SiH$_{3}$SiHSiH$_{3}$ on the Si-terminated (112) surface of tetragonal MoSi$_{2}$ bearing 4.0 N(CH$_{3}$)$_{2}$ species per nm², simulation cell of 1.24 nm² in the surface plane; rev-vdW-DF2; shortest bond from adsorbate Si to surface Si: 2.41 Å; longest Si-H bond length within the adsorbate: 1.50 Å; longest Si-Si bond length within the adsorbate: 2.36 Å
SiH$_{2}$CH$_{3}$ on Si-terminated TaSi$_{2}$(10$\bar{1}$2) with 7.9 preadsorbed CH$_{3}$ per nm², simulation cell of 1.53 nm² in the surface plane; rev-vdW-DF2 (remark: the surface itself rearranges; the layer rearranges into a higher form than its reference, and a lower one may exist; an adsorbed state may be short-lived; the layer has a lower arrangement that the search missed); shortest bond from adsorbate Si to surface Si: 2.33 Å; shortest bond from adsorbate Si to surface Ta: 2.82 Å; shortest bond from adsorbate H to surface Ta: 1.95 Å; longest C-H bond length within the adsorbate: 1.10 Å; C-Si bond length within the adsorbate: 1.89 Å; longest Si-H bond length within the adsorbate: 1.62 Å
SiH$_{3}$SiHSiH$_{3}$ adsorbate on RhSi(011) in the MnP structure type (axis setting b < a < c), Si-terminated and precovered with 12.6 Si atoms per nm², simulation cell of 1.58 nm² in the surface plane; rev-vdW-DF2 (remark: the search may have missed a lower arrangement of the layer); shortest bond from adsorbate Si to surface Si: 2.36 Å; longest Si-H bond length within the adsorbate: 1.51 Å; Si-Si bond length within the adsorbate: 2.35 Å
SiH$_{3}$SiH$_{2}$SiH$_{2}$ adsorbed on F-precovered (16.3 nm⁻²) Si-terminated NbSi$_{2}$(10$\bar{1}$2), simulation cell of 1.53 nm² in the surface plane; rev-vdW-DF2 (remark: the surface itself rearranges; the layer has a lower arrangement that the search missed; may include a further rebuilding of the surface); shortest bond from adsorbate Si to surface Si: 2.41 Å; longest Si-H bond length within the adsorbate: 1.50 Å; Si-Si bond length within the adsorbate: 2.35 Å
SiH$_{2}$Cl on Si-terminated tetragonal WSi$_{2}$(112) with 14.5 preadsorbed Si atoms/nm², simulation cell of 1.24 nm² in the surface plane; rev-vdW-DF2 (remark: the surface itself rearranges; the search may have missed a lower arrangement of the layer); shortest bond from adsorbate Si to surface Si: 2.35 Å; Si-H bond length within the adsorbate: 1.49 Å; Si-Cl bond length within the adsorbate: 2.08 Å
SiHCl$_{2}$* on Ni/Si-terminated NiSi(111) bearing 1.9 pre-adsorbed 1-dimethylamino-2-propoxide (dmap) ligands per nm², 1.54 nm² cell, dmap: 1-dimethylamino-2-propoxide; rev-vdW-DF2 (remark: the layer has a lower arrangement that the search missed); shortest bond from adsorbate Si to surface Si: 2.34 Å; longest Cl-Si bond length within the adsorbate: 2.12 Å; Si-H bond length within the adsorbate: 1.49 Å